| formula | space group | case | method | highest spin moment of any atom [μ_B] |
|---|---|---|---|---|
| EuPbS2 | R-3m | -4.5% biaxial strain in the (0001) plane, other dimensions held | r2SCAN | 6.514 |